r2SCAN run on Fe₈HfTa₃ [R3m] finished: EFG Vzz (Hf) = 0.78 ×10²¹ V/m², asymmetry parameter of the electric field gradient at Hf = 0.00, modulus of the hafnium nuclear quadrupole coupling e²Qq/h = 63.2 MHz, maximum hafnium nuclear quadrupole resonance (NQR) frequency = 13.6 MHz
r2SCAN+rVV10 run on C₁₆H₂₀CuN₄O₆ [P-1] finished: EFG Vzz (Cu) = 3.85 ×10²¹ V/m², asymmetry parameter of the electric field gradient at Cu = 0.75, modulus of the copper nuclear quadrupole coupling e²Qq/h = 20.5 MHz, maximum copper nuclear quadrupole resonance (NQR) frequency = 11.2 MHz
r2SCAN run on SbSn₅ [P6/mmm] finished: N_5s(EF) of Sn in states/(eV·Sn atom) = 0.080, N_5p(EF) of Sn in states/(eV·Sn atom) = 0.35, N_5s(EF) of Sb in states/(eV·Sb atom) = 0.051, N_5p(EF) of Sb in states/(eV·Sb atom) = 0.37
r2SCAN run on Cs₂O₁₂Pu₃Y [C2/m] finished: saturation magnetic polarisation Js = 0.17 T
r2SCAN+rVV10 run on Cs₃PaTe₄ [Cmmm] finished: NN Pa–Te separation = 2.91 Å, NN Cs–Te separation = 3.66 Å
r2SCAN+rVV10 run on Ag₆SnTe₄ [Fmm2] finished: DOS-weighted average of E − EF over occupied Te 5s states = -11.65 eV, tellurium 5p occupation number per atom = 4.6, DOS-weighted average of E − EF over occupied Te 5p states = -3.11 eV
r2SCAN run on AlCrRhTi [F-43m] finished: interband part of Im ε(ω) at a photon energy of 0.5 eV = 35, interband part of Im ε(ω) at a photon energy of 0.75 eV = 19, interband part of Im ε(ω) at a photon energy of 1 eV = 19, interband part of Im ε(ω) at a photon energy of 1.25 eV = 23, interband part of Im ε(ω) at a photon energy of 1.5 eV = 26, interband part of Im ε(ω) at a photon energy of 2 eV = 29
r2SCAN run on Li₇O₆Ta [R3] finished: EFG Vzz (Ta) = -6.71 ×10²¹ V/m², asymmetry parameter of the electric field gradient at Ta = 0.00, modulus of the tantalum nuclear quadrupole coupling e²Qq/h = 514 MHz, maximum tantalum nuclear quadrupole resonance (NQR) frequency = 110 MHz
r2SCAN+rVV10 run on Tl₃CmCl₆ [P2₁/c] finished: opposite-spin valence band edge below the VBM = 0.33 eV, opposite-spin conduction band edge above the CBM = 0.33 eV
r2SCAN run on B₄BaF₂O₆ [Cc] finished: band gap pressure coefficient = 23.6 meV/GPa, calculated volumetric deformation potential of the energy gap = -0.59 eV, calculated direct band gap deformation potential ∂Eg,dir/∂ln V = -0.83 eV, bulk modulus B = 24.8 GPa
r2SCAN run on NaNp₂PdSe₄ [Cmcm] finished: ρλ product along the least favorable axis = 249 ×10⁻¹⁶ Ω m², spin polarization P of the electric current = 52 %
r2SCAN run on Ag₄Al₃Sr₂Zn [P-4m2] finished: average volume of strontium atoms by Bader partitioning = 19.7 Å³, average volume of silver atoms by Bader partitioning = 29.0 Å³, average volume of zinc atoms by Bader partitioning = 18.6 Å³, average volume of aluminum atoms by Bader partitioning = 15.4 Å³
r2SCAN+rVV10 run on Ce₃NpRb₄Te₈ [R-3m] finished: net spin moment = 0.44 μB per atom
r2SCAN+rVV10 run on MnHf3Te8 [R-3m] finished: Fermi-level density of states = 0.30 per eV per atom
r2SCAN+rVV10 run on Br₅Cs₄In [I4] finished: EFG Vzz (Cs) = -3.02 ×10²¹ V/m², asymmetry parameter of the electric field gradient at Cs = 0.76, modulus of the cesium nuclear quadrupole coupling e²Qq/h = 0.251 MHz, maximum cesium nuclear quadrupole resonance (NQR) frequency = 0.050 MHz, EFG Vzz (In) = -8.89 ×10²¹ V/m², asymmetry parameter of the electric field gradient at In = 0.00
r2SCAN+rVV10 run on C₁₃H₁₈N₄O₂S [P-1] finished: heat of formation = -0.14 eV atom⁻¹
r2SCAN run on IrNa₃O₆Sc₂ [C2/m] finished: energy separation between the two highest valence bands = 0.05 eV
HSE06 run on Br₆CaRbSc [P-31c] finished: calculated energy gap = 4.92 eV
r2SCAN+U run on Nd₂NiO₄ [I4/mmm] finished: in-plane (ab) electron effective mass = 0.44 m_0, electron effective mass along c = 0.57 m_0
r2SCAN+U run on TlMnF4·H2O [C2/c] finished: heat of formation = -2.08 eV atom⁻¹
r2SCAN run on Ta2Fe3Co [R-3m] finished: net spin moment = 0.00 μB per atom
r2SCAN run on AlLa₂OY [P4/mmm] finished: second-order elastic constant C11 = 140 GPa, second-order elastic constant C12 = 24.6 GPa, second-order elastic constant C13 = 50.0 GPa, second-order elastic constant C33 = 140 GPa, second-order elastic constant C44 = 48.3 GPa, second-order elastic constant C66 = 24.8 GPa
r2SCAN+rVV10 run on C₄H₁₃N₃NiO₆V₂ [P-1] finished: me* at 12° from b = 6.3 m_0, effective electron mass at 4° to the a direction = 30 m_0
r2SCAN run on Ca₂MgPd₃Sn₄ [P-4m2] finished: heat of formation = -0.62 eV atom⁻¹